| Formula | Space group | Case | Method | Result |
|---|---|---|---|---|
| MgO2Zn | P3m1 | - | PBE+D3(BJ) | lowest zone-center optical phonon frequency (negative if imaginary) 128.9 1/cm |
| CoNi2Pt | P4mm | - | MACE-MPA-0 (machine-learned potential) | lowest zone-center optical phonon frequency (negative if imaginary) 106.4 1/cm |
| AsNb2P | P-6m2 | - | MACE-MPA-0 (machine-learned potential) | lowest zone-center optical phonon frequency (negative if imaginary) 151.6 1/cm |
| Al3InO6 | R-3 | - | PBEsol | lowest zone-center optical phonon frequency (negative if imaginary) 127.3 1/cm; mean electronic dielectric constant ε∞ 3.526; static refractive index n(0) averaged over directions 1.878; optical anisotropy Δn (ne − no) -0.111 |
| RePtSb | F-43m | - | AM05 | lowest zone-center optical phonon frequency (negative if imaginary) 106.6 1/cm |
| Ca2O6PSb | Fm-3m | external pressure of 8 GPa | PBE | lowest zone-center optical phonon frequency (negative if imaginary) -217.9 1/cm |
| Fe2CoMn | P2/m | - | PET-OMat-S (machine-learned potential) | lowest zone-center optical phonon frequency (negative if imaginary) 165.1 1/cm |
| SnS | - | sheet, +1.5% biaxial strain in its plane | LDA | lowest zone-center optical phonon frequency (negative if imaginary) 46.99 1/cm |
| As3In4P | R3m | - | PBEsol | lowest zone-center optical phonon frequency (negative if imaginary) 35.54 1/cm |
| Ti2N2O | Cmc21 | - | LDA | lowest zone-center optical phonon frequency (negative if imaginary) 85.38 1/cm |
| AlGa3In2N6 | Cm | - | MACE-MPA-0+D3(BJ) (machine-learned potential) | lowest zone-center optical phonon frequency (negative if imaginary) 86.57 1/cm |
| Cl2YZr | - | two-dimensional crystal, biaxially strained in plane by +2.4% | r2SCAN | lowest zone-center optical phonon frequency (negative if imaginary) 77.41 1/cm |